Computed values

Crystal & Space group & System & Method & Remark & log₁₀ solubility of Cl (Cl/host atomic ratio) at 100 °C & log₁₀ solubility of Cl (Cl/host atomic ratio) at 400 °C & log₁₀ solubility of Cl (Cl/host atomic ratio) at 800 °C \\
\hline
VN (vanadium nitride) & P$\bar{6}$m2 & interstitial Cl (Cl$_{i}$), host N forced off its site and replaced there by Cl, exposed to 1 bar HCl + 1 bar H$_{2}$, compound formation suppressed & PBEsol on rescaled r2SCAN geometries & not checked against measurements; the lowest interstitial has a host atom off its site, which may take a high barrier to reach; in the undisturbed crystal it would dissolve less, bind to vacancies much more strongly and perhaps move faster; the small cell strains the interstitial, raising its energy & -129.9 & -74.3 & -48.5 \\